Calculated properties

According to PBEsol ΔSCF on r2SCAN+rVV10 geometries, an I atom (bonded to Si) of intact adsorbed SiH2I2 on Si(100)-(2×1) slab with one NH₂ at the same end of every dimer in a row and one H at the opposite end (coverage 0.85 × 10¹⁴ cm⁻²) (remark: its lab check passed, but had no case like this; at best metastable, as a reacted form is lower) has an I 3d5/2 core ionization energy (relative to the vacuum level of the surface with no adsorbate, calibrated using one experimental peak) of 624.19 eV. At the transition-state theory on r2SCAN+rVV10 with rev-vdW-DF2's prefactor level, a single In adatom on bare RuAl(110) (remark: this method missed its lab check on barriers; the program warned about an electronic state; the slab's magnetism may be an artefact) shows a rate constant k_hop(25 °C) per path, second easiest direction of 12 s⁻¹, a rate constant k_hop(100 °C) per path, second easiest direction of 2200 s⁻¹, a rate constant k_hop(250 °C) per path, second easiest direction of 880000 s⁻¹ and a rate constant k_hop(400 °C) per path, second easiest direction of 2.4e+07 s⁻¹. At the HISS level, N_O in rutile GeO₂ (P4₂/mnm) (total magnetization (μB): 1 for q = +2, 0 for q = +1, metastable minimum for q = +2) (remark: one charge is never the lowest (negative U); the carrier changes its orbital on the way; such barriers missed their lab check, and real ones can be far lower) shows a classical barrier for electron capture at charge state +2 (configuration-coordinate diagram) of 0.42 eV, a Marcus electron-capture barrier, q = +2 of 0.30 eV and a Marcus-theory energy barrier to hole capture, initial charge +1 of 0.07 eV. At the G0W0@ωB97X-D3(BJ)//ωB97X-D3(BJ) level, gaseous MoCp(CO)2(NO) (name: dicarbonyl(cyclopentadienyl)(nitrosyl)molybdenum) (remark: not checked against measurements) shows a binding energy of occupied level 19 counted down from the HOMO, degenerate levels counted once of 27.5 eV, a binding energy of occupied level 20 counted down from the HOMO, degenerate levels counted once of 34.2 eV and a binding energy of occupied level 21 counted down from the HOMO, degenerate levels counted once of 35.1 eV. At the r2SCAN level, a Ga atom (bonded to 4 O; 3.73 Å from the defect) at an O vacancy holding one H (charge -1; as H on metal; the missing O was bonded to 3 Ga; nearest metals Ga at 1.2 Å, Ga at 1.8 Å, Ga at 2.8 Å, Ga at 2.9 Å and Zn at 3.5 Å) in amorphous Ga-Zn mixed oxide with a molar Ga-to-Zn ratio of 2:1 (remark: such values missed their lab check; a learned potential made the glass; metals trap two of the electrons; the sign means little, as η is near 1) shows a C_Q (e²qQ/h) of ⁷¹Ga of 11.3 MHz and an asymmetry parameter η of the electric field gradient tensor of 0.96. At the DD-PBE0 on HSE06 geometries level, the Ca_Zr-C_O associate in baddeleyite (ZrO₂) (charge -1, spin 1/2, on the O site with 3 Zr at a mean 2.09 Å, about C1 symmetry, nucleus: Ca with 6 O at 2.21 to 2.42 Å, part of the defect, 2.99 Å from the atom with the most spin) shows a ⁴³Ca quadrupolar coupling constant CQ of -3.70 MHz and a Voronoi spin population of the atom of 0.000 electrons. At the HSE06 level, self-trapped holes (a peroxide at charge +2) in amorphous InGaZnO4 (cooled at 270 K/ps) (on atoms within a few Å of an O site at the top of the valence band, originally bonded to Zn at 1.94 Å, Zn at 1.99 Å, Zn at 2.00 Å, In at 2.22 Å, Fermi level at the conduction band minimum, against the perfect film) (remark: a learned potential made the glass; not checked against measurements, and a related check on crystals missed; one site in one model) shows a defect formation energy, q = +2 of 2.57 eV. According to HSE06, the Mg_Si-As_Si associate in 4H-SiC (4H polytype, charge +1, spin 1, on the hexagonal site of Si and the quasi-cubic site of Si, about Cs symmetry, nucleus: Si with 4 C at 1.85 to 1.89 Å, 3.77 Å from the atom with the most spin, mean of 2 alike) has a Voronoi spin population of the atom of 0.005 electrons, a spin-up minus spin-down s occupation in the atom's PAW sphere of -0.003 electrons and a Nd↑ − Nd↓ in the atom's PAW sphere of 0.009 electrons. At the r2SCAN+rVV10 level, the band of the bend of OH bonded to Si (mixed with the Si-O stretch of OH bonded to Si; motion of the slab's own bonds; 4 modes per cell) at the reacting site after the step O-H* + SiMe3Cl → O-SiMe2Cl* + CH4 on OH-terminated α-cristobalite SiO₂(101) with 4.9 single Si-OH groups per nm² (A_cell = 1.6 nm²) (remark: such values missed their lab check in r2SCAN+rVV10; the product may have lower forms) shows an intensity-weighted ⟨ν̃_harm⟩ of 888 1/cm. At the r2SCAN+rVV10//rev-vdW-DF2 level, N₂ adsorbed on the (0001) face of ruthenium after preadsorption of 1.9 C5H4CH3 groups per nm² (lateral cell area: 1.59 nm²) (remark: the same calculation in rev-vdW-DF2 missed its lab check on clean surfaces) shows an adsorption energy E_ads (negative = bound) of -0.92 eV. According to RPBE//rev-vdW-DF2, the reaction Rh(MeCp)(chd)(g) + 15/2 H2(g) → Rh(s) + C6H6(g) + 6 CH4(g) (chd: 1,3-cyclohexadiene) (remark: this method missed its lab check, putting depositions too far uphill) has a reaction energy (electronic) of -7.59 eV, a ΔG_rxn (200 °C, each gas at 1 bar) of -6.11 eV, a ΔG_rxn (300 °C, each gas at 1 bar) of -6.03 eV and a ΔG_rxn (400 °C, each gas at 1 bar) of -5.91 eV. At the LAK on r2SCAN geometries level, an H atom (of a hydroxyl; nearest O at 0.986 and 1.67 Å; its O has Zn at 2.00 Å (which has 4 O), Zn at 2.03 Å (4 O), Zn at 2.11 Å (4 O)) at interstitial H (charge -1; as a hydroxyl; nearest metals Zn at 2.4 Å, Zn at 2.5 Å, Zn at 2.5 Å, Ga at 2.5 Å and Zn at 2.9 Å) in In-Ga-Zn oxide (amorphous, 1:1:2 metal atomic ratio) (remark: such values missed their lab check, which had only other elements; a learned potential made the glass; it may ionize in a larger cell; metals trap two of the electrons, and in HSE06 such forms are almost never as stable as charge +1) shows a ²H quadrupolar coupling constant (C_Q) of 0.221 MHz and an asymmetry parameter η of the electric field gradient tensor of 0.04. According to r2SCAN, a freestanding 1.28 nm thick membrane with (100) surface orientation, made of NiSi (Pnma) (20-atomic-layer slab, Si-terminated on both sides, unrelaxed spacing of 0.87 Å to the subsurface Ni layer, ordered H adlayer of 5.4 atoms/nm² on the top surface) (remark: this method missed its lab check on elements' work functions) has an average work function of the top and bottom surfaces of 4.93 eV. At the HISS + transition-state theory with r2SCAN prefactors level, oxygen vacancy in amorphous In–Zn–O (In:Zn = 1:1) (162-atom cell, configuration 7) (remark: a learned potential made the glass; not checked against measurements; corrected for the glass's own relaxation) shows a log10 of the frequency factor D0 for diffusion in cm²/s, charge +2, 100–400 °C of -1.6. At the r2SCAN+rVV10 level, the Pd/o-Hf₀.₅Zr₀.₅O₂/Pd stack in short circuit ((001)-oriented Pca2_1 film, (110)-oriented metal) (8 cation planes thick, ordered alloy, fcc Pd strained to fit the film, abrupt single-domain model, polarization counted from cubic fluorite, polarized from bottom to top, with one O moved from the film's outermost layer into the electrode at the top interface, one per 79 Å², neutral cell) (remark: not checked against measurements; an electrode reconstructed; the defect may be spread over several sites) shows a vacancy–Zr NN distance in the optimized structure of 2.08 Å, a vacancy–Pd NN distance in the optimized structure of 2.09 Å, a vacancy–O NN distance in the optimized structure of 1.88 Å, a vacancy–Hf NN distance in the optimized structure of 1.91 Å and a nearest Pd distance from the moved O, relaxed geometry of 2.02 Å. According to PBEsol on rescaled r2SCAN geometries, the Cl_Ni–O_Ni pair (with O off-center) in AlNi (Pm3̄m) (structure type: CsCl, supercell: 108 sites, pair distance: 3.03 Å, site-to-site distance: 2.86 Å, shared host neighbors: none, O coordination: 4 Al + 1 Ni) (remark: not checked against measurements; may include binding to the vacancy beside O; the interaction reaches far, so further shells and periodic images may matter) has a binding energy (positive for attraction) of 0.457 eV. According to rev-vdW-DF2, a 4-layer GaS slab in the AbbA/BccB/CbbC/BaaB stacking order (site order: bottom to top, uppercase = anion) (remark: not checked against measurements) has a perpendicular separation of neighbouring atomic planes across the gap between layers 1 and 2 from the bottom of 3.109 Å, a perpendicular separation of neighbouring atomic planes across the gap between layers 2 and 3 from the bottom of 3.133 Å and a perpendicular separation of neighbouring atomic planes across the gap between layers 3 and 4 from the bottom of 3.107 Å. According to PBE0-D3(BJ) on r2SCAN+rVV10 geometries, the reaction Si-O + HBr → Si-Br + H-O of one molecule with one Si-O bond in HfSiO₄ in non-crystalline form (one site selected for a low-lying transition state and product, d(Si–O) = 1.6 Å, ∠Si–O–Si = 130°, attacked Si with 4 O neighbors, leaving O with 2 Si) (remark: not checked against measurements; a learned potential made the glass; other bonds change too; the search is unsure in glasses with a metal) has an E(pre-reaction complex) − E(empty glass) − E(free molecule) of 0.24 eV. At the LAK on r2SCAN geometries level, an O atom (bonded to 3 In and 1 Zn; 3.60 Å from the defect) at an O vacancy holding one H (charge +1; as H on metal; the missing O was bonded to 2 In and 2 Zn; nearest metals In at 1.8 Å, In at 2.1 Å, Zn at 2.4 Å, Zn at 2.7 Å and Zn at 2.9 Å) in In-Ga-Zn oxide (amorphous, 5:1:6 metal atomic ratio) (remark: such values missed their lab check; a learned potential made the glass; includes a lasting rearrangement of the glass) shows a ¹⁷O quadrupolar coupling constant C_Q of -1.83 MHz. At the HSE06 level, F on N's site with added H near the interface of Al2O3 on GaN(0001) (0.4 Å inside GaN from interface 1, Al₂O₃/GaN on the (0001) Ga face) (remark: one site in one model; a metastable level; includes a wider rearrangement of the stack; this method missed its lab check) shows a 0/-1 trap level above the GaN valence band edge of 2.57 eV. According to optB86b-vdW on r2SCAN geometries, Cd_N in MoN (Pnma) (remark: not checked against measurements; the perfect host can distort, which makes this less sure) has a solution energy of Cd relative to bulk Cd and N₂ of 8.54 eV. At the r2SCAN level, a Zn atom (bonded to 5 O; to 4 O without the defect; 2.56 Å from the defect) at interstitial H (charge -1; as a hydroxyl; nearest metals Ga at 2.3 Å, Zn at 2.6 Å, Ga at 2.6 Å, In at 2.8 Å and In at 2.8 Å) in amorphous In-Ga-Zn oxide (In:Ga:Zn = 2:1:3) (remark: not checked against measurements; a learned potential made the glass; metals trap two of the electrons, and in HSE06 such forms are almost never as stable as charge +1; includes a lasting rearrangement of the glass; without the cell's charged background, about 0.2 eV higher per unit of positive charge; with the core hole its sign may differ) shows an initial-state contribution to the Zn 1s binding energy shift from the average over Zn atoms in the defect-free film of -0.10 eV and an initial-state ΔBE(Zn 1s) vs. the same atom without the defect of 0.10 eV. According to PBEsol ΔSCF on r2SCAN+rVV10 geometries, an N atom (in C6H18N3Ti; bonded to 2 C and Ti, and to In of the surface; one of 2 alike) of the adsorbed product of the step O-H* + Ti(NMe2)4 → O-Ti(NMe2)3* + HNMe2 on hydroxyl-terminated bixbyite In₂O₃(111) with 3.4 bridging OH groups per square nanometer (coverage 0.56 × 10¹⁴ cm⁻²) (remark: its lab check passed, but had no case like this; the product may have lower forms) has a N 1s core ionization energy (relative to the vacuum level of the surface with no adsorbate, calibrated using one experimental peak) of 402.53 eV. At the LDA level, polar orthorhombic (Pca21) HfO₂ with N on 1.56% of the anion sites and H on 1.56% of the anion sites (uniform switching with interconversion of polar and spacer layers, Hf₃₂O₆₂NH supercell, no external stress) (remark: not checked against measurements) shows an energy offset of the reversed-polarization state from the starting state, without dopant migration of 18.2 meV per formula unit and a c-axis spontaneous polarization, half the polarization change on switching of 56.6 μC/cm2. At the r2SCAN level, (001) cleavage through a layer of substitutional Sb on Si sites in MoSi₂ (I4/mmm) (C11b structure, 2.44 Sb per nm² or 1 per 4 primitive cells of the plane, charge-neutral cell, cleaved between atomic planes 1.33 Å apart, Si-terminated on both sides, Sb at the relaxed surface after cleavage) shows a work function φ (of the face with Sb) of 4.28 eV. According to RPBE on rescaled r2SCAN geometries, a freestanding 0.66 nm thick membrane with (112) surface orientation, made of NbP (I4₁md) (asymmetric slab of 6 atomic layers, ordered O adlayer of 3.4 atoms/nm² on the Nb-terminated top surface, T = 300 K, transport along [111̄]) (remark: not checked against measurements) has a ballistic conductance per width G/W at -0.2 eV relative to the Fermi level of 1.94 G₀/nm, a ballistic conductance per width G/W at -0.1 eV relative to the Fermi level of 1.95 G₀/nm, a ballistic conductance per width G/W at +0.1 eV relative to the Fermi level of 2.20 G₀/nm and a ballistic conductance per width G/W at +0.2 eV relative to the Fermi level of 2.39 G₀/nm. According to PBEsol + harmonic transition-state theory on rescaled r2SCAN geometries and vibrations, interstitial I (Iᵢ) diffusion in TaN (P6̄m2) (resting configuration: I substituting for N, displaced N atom pushed off its site, maximum-diffusivity direction within the (001) plane, P_HI = P_H₂ = 1 bar, dilute solution assumed, no compound formed) (remark: not checked against measurements; the small cell strains the interstitial, raising its energy; the small cell strains the saddle, raising its energy; one saddle of the network is mostly a move of host atoms, with an assumed prefactor; a lower path may have been missed) has a log10 permeability in atoms/(m·s) at 100 °C of -265.5, a log10 permeability in atoms/(m·s) at 400 °C of -139.8 and a log10 permeability in atoms/(m·s) at 800 °C of -81.5. At the r2SCAN on HSE06 geometries level, the Y_Hf-Ga_Hf associate in ordered Hf₀.₅Zr₀.₅O₂ (Pc) (polar orthorhombic phase, Hf and Zr in alternate (001) planes, charge -1, spin 1/2, about C1 symmetry, nucleus: Hf with 7 O at 2.05 to 2.24 Å, 3.64 Å from the atom with the most spin) (remark: a lower, rearranged state exists) shows a Voronoi spin population of the atom of -0.003 electrons. According to r2SCAN, an O atom (bonded to 1 In, 1 Ga and 1 Zn at 1.84 to 2.10 Å) in In-Ga-Zn oxide (amorphous, 1:2:1 metal atomic ratio) (melt-quench model no. 8, without defects) (remark: such values missed their lab check; a learned potential made the glass) has a ¹⁷O quadrupolar coupling constant C_Q of 4.78 MHz and an asymmetry parameter η of the electric field gradient tensor of 0.49. At the PBEsol level, the C_Si substitution at the CSL Σ5 (310)[001] symmetric tilt boundary in CaF2-structured NiSi₂ (one impurity atom per 0.92 nm²) (remark: not checked against measurements) shows a segregation energy from its most stable form, off the lattice sites beside an empty Si site, in bulk NiSi2 (negative if bound) (most stable site) of -2.24 eV. At the r2SCAN level, a Zn atom (bonded to 4 O; 3.25 Å from the defect) at an O vacancy holding one H (charge +1; as H on metal; the missing O was bonded to 1 In and 2 Zn; nearest metals Zn at 1.9 Å, Zn at 2.0 Å, In at 2.1 Å, In at 3.3 Å and Ga at 3.4 Å) in amorphous In-Ga-Zn oxide (In:Ga:Zn = 3:1:2) (remark: not checked against measurements; a learned potential made the glass; without the cell's charged background, about 0.2 eV higher per unit of positive charge; with the core hole its sign may differ) shows an initial-state contribution to the Zn 1s binding energy shift from the average over Zn atoms in the defect-free film of 0.10 eV and an initial-state ΔBE(Zn 1s) vs. the same atom without the defect of 0.06 eV. At the harmonic transition-state theory on optB88-vdW//rev-vdW-DF2 level, Al(N(CH₃)₂)3* + CuI* → Al(N(CH₃)₂)3I* + Cu* on the Al/Cu-terminated (101) surface of θ-CuAl₂ (remark: the same calculation in rev-vdW-DF2 missed its lab check on barriers; the path may rise further; only an estimate, as no saddle converged) shows a base-10 logarithm of the per-site forward rate constant in s⁻¹ at 200 °C and unit coverages of -0.4, a base-10 logarithm of the per-site forward rate constant in s⁻¹ at 300 °C and unit coverages of 1.7, a base-10 logarithm of the per-site forward rate constant in s⁻¹ at 400 °C and unit coverages of 3.1 and a log10 of the reverse rate constant in s⁻¹ at 300 °C, per site at unit coverages of 6.0.